Formula & Space group & System & Theory & Result \\
\hline
tetragonal Hf3NbO8 & P-4m2 & under biaxial strain of -2.25% in the (001) plane, other dimensions fixed & r²SCAN & mean nearest-neighbour distance 2.026 Å; minimum distance from Hf to its nearest neighbors 2.030 Å; longest Hf bond length in the first coordination shell 2.031 Å \\
gupeiite (Fe3Si) & - & under uniaxial strain of -4.5% in the [111] direction, other dimensions fixed & GGA-PBEsol & mean nearest-neighbour distance 2.284 Å; minimum distance from Si to its nearest neighbors 2.281 Å; longest Si bond length in the first coordination shell 2.384 Å \\
rhombohedral ordered Sn0.5Ge0.5Sc2S4 & R3m & cell parameters taken from SnGeSc4Se8 & HSE06 & mean nearest-neighbour distance 2.580 Å; ⟨dNN⟩ (S site, 4-fold coordination) 2.737 Å \\
trigonal Ga3O14Si2TaZn3 & P321 & cell parameters taken from Zn3Al3Si2TaO14 & HSE06 & mean nearest-neighbour distance 1.769 Å; ⟨dNN⟩ (Ga site, 4-fold coordination) 1.845 Å \\
monoclinic Cd5S2Se3SnTe & Cm & cell parameters taken from SnGe5Se3TeS2 & GGA-PBEsol & mean nearest-neighbour distance 2.759 Å; ⟨dNN⟩ (Cd site, 6-fold coordination) 2.820 Å \\
orthorhombic KSe3SrY & Cmcm & - & r²SCAN & mean nearest-neighbour distance 2.956 Å; cell length a 4.339 Å; c 12.02 Å; ⟨dNN⟩ (K site, 4-fold coordination) 3.185 Å \\
orthorhombic O2Zr & Pca21 & under +4.5% shear between [010] and [100] & HSE06 & mean nearest-neighbour distance 2.058 Å; minimum distance from Zr to its nearest neighbors 2.021 Å; longest Zr bond length in the first coordination shell 2.302 Å \\
monoclinic AgCo3Cu4 & Cm & under +2.25% shear between [100] and [010] & r²SCAN & mean nearest-neighbour distance 2.448 Å; minimum distance from Co to its nearest neighbors 2.348 Å; longest Co bond length in the first coordination shell 2.792 Å \\
monoclinic Mo3Ta4 & C2/m & under biaxial strain of +1% in the (001) plane, other dimensions fixed & r²SCAN & mean nearest-neighbour distance 2.770 Å; minimum distance from Mo to its nearest neighbors 2.754 Å; longest Mo bond length in the first coordination shell 2.863 Å \\
SnAs2Se2Te2 & I-4m2 & on the lattice of SnSb2Se2Te2 & r²SCAN & mean nearest-neighbour distance 2.850 Å; ⟨dNN⟩ (As site, 6-fold coordination) 2.961 Å \\
monoclinic GaO4P & C2/m & cell parameters taken from GaVO4 & r²SCAN & mean nearest-neighbour distance 1.707 Å; ⟨dNN⟩ (P site, 4-fold coordination) 1.702 Å \\
tetragonal AlBa4 & I4/m & cell parameters taken from Ba4Ga & r²SCAN & mean nearest-neighbour distance 3.507 Å; ⟨dNN⟩ (Al site, 8-fold coordination) 3.507 Å \\
trigonal AgGaS2 & P3m1 & under uniaxial strain of +3% in the [11-20] direction, other dimensions fixed & HSE06 & mean nearest-neighbour distance 2.412 Å; minimum distance from Ag to its nearest neighbors 2.449 Å; longest Ag bond length in the first coordination shell 2.974 Å \\
tetragonal Ni3PtV2 & P4/mmm & cell parameters taken from V2FeNi3 & GGA-PBEsol & mean nearest-neighbour distance 2.479 Å; ⟨dNN⟩ (Pt site, 12-fold coordination) 2.561 Å \\
orthorhombic In5Zn & Pmma & cell parameters taken from Mg5Zn & r²SCAN & mean nearest-neighbour distance 2.886 Å; In-site bond distance averaged over the first neighbor shell 3.136 Å \\
monoclinic Cu2HfScSi2 & P21/m & under biaxial strain of +2.4% in the (100) plane, other dimensions fixed & r²SCAN & mean nearest-neighbour distance 2.545 Å; minimum distance from Cu to its nearest neighbors 2.413 Å; longest Cu bond length in the first coordination shell 3.093 Å \\
tetragonal As2GaNi7 & I4/mmm & under biaxial strain of +2% in the (001) plane, other dimensions fixed & r²SCAN & mean nearest-neighbour distance 2.394 Å; minimum distance from Ga to its nearest neighbors 2.525 Å; longest Ga bond length in the first coordination shell 2.620 Å \\
monoclinic AuO6Sb3 & P2/m & cell parameters taken from AuBi3O6 & GGA-PBEsol & mean nearest-neighbour distance 2.107 Å; Sb-site bond distance averaged over the first neighbor shell 2.411 Å \\
tetragonal CoGdGe3 & I4mm & cell parameters taken from LaCoGe3 & GGA-PBEsol & mean nearest-neighbour distance 2.455 Å; ⟨dNN⟩ (Gd site, 17-fold coordination) 3.268 Å \\
tetragonal Pb4Se3SnTe2 & I4mm & under biaxial strain of +2% in the (001) plane, other dimensions fixed & HSE06 & mean nearest-neighbour distance 2.993 Å; minimum distance from Pb to its nearest neighbors 2.945 Å; longest Pb bond length in the first coordination shell 3.512 Å \\
tetragonal Ba2GaNbO6 & P4/mmm & under uniaxial strain of -2.4% in the [100] direction, other dimensions fixed & HSE06 & mean nearest-neighbour distance 2.113 Å; minimum distance from Ba to its nearest neighbors 2.699 Å; longest Ba bond length in the first coordination shell 3.001 Å \\
orthorhombic ordered RbTa0.5Nb0.5O3 & Imm2 & under +1.12% shear between [010] and [100] & HSE06 & mean nearest-neighbour distance 2.079 Å; minimum distance from O to its nearest neighbors 1.856 Å; longest O bond length in the first coordination shell 2.006 Å \\
orthorhombic Cl3Cs2F2Zn & Amm2 & under uniaxial strain of +1% in the [010] direction, other dimensions fixed & r²SCAN & mean nearest-neighbour distance 2.400 Å; minimum distance from Zn to its nearest neighbors 1.934 Å; longest Zn bond length in the first coordination shell 2.391 Å \\
ZrSnSe4 & P2/m & on the lattice of ZrTiSe4 & r2SCAN+rVV10 & mean nearest-neighbour distance 2.664 Å; ⟨dNN⟩ (Sn site, 6-fold coordination) 2.684 Å \\
hexagonal BiGeK & P63mc & cell parameters taken from RbGeBi & r²SCAN & mean nearest-neighbour distance 3.070 Å; ⟨dNN⟩ (K site, 13-fold coordination) 3.984 Å \\
rhombohedral Ni2Si3Ti & R3m & cell parameters taken from VNi2Si3 & r²SCAN & mean nearest-neighbour distance 2.316 Å; ⟨dNN⟩ (Ti site, 10-fold coordination) 2.581 Å \\
tetragonal CoPd3Ti8 & P4/mmm & under biaxial strain of +3% in the (110) plane, other dimensions fixed & GGA-PBEsol & mean nearest-neighbour distance 2.702 Å; minimum distance from Co to its nearest neighbors 2.604 Å; longest Co bond length in the first coordination shell 2.657 Å \\
orthorhombic PbS & Amm2 & under biaxial strain of +1.5% in the (001) plane, other dimensions fixed & HSE06 & mean nearest-neighbour distance 2.742 Å; minimum distance from Pb to its nearest neighbors 2.737 Å; longest Pb bond length in the first coordination shell 3.273 Å \\
PbBrCl & Cmmm & on the lattice of CaBrCl & r²SCAN & mean nearest-neighbour distance 2.777 Å; ⟨dNN⟩ (Pb site, 6-fold coordination) 2.828 Å \\
PbHfO3 & Ima2 & +4.5% shear strain between [001] and [010] & HSE06 & mean nearest-neighbour distance 2.112 Å; minimum distance from O to its nearest neighbors 2.013 Å; longest O bond length in the first coordination shell 2.501 Å \\
orthorhombic tridymite (O2Si) & C2221 & under +5.4% shear between [001] and [100] & HSE06 & mean nearest-neighbour distance 1.606 Å; minimum distance from O to its nearest neighbors 1.603 Å; longest O bond length in the first coordination shell 1.611 Å \\
tetragonal As2Au4Mg & P42/mnm & cell parameters taken from MgAu4P2 & GGA-PBEsol & mean nearest-neighbour distance 2.482 Å; ⟨dNN⟩ (As site, 7-fold coordination) 2.560 Å \\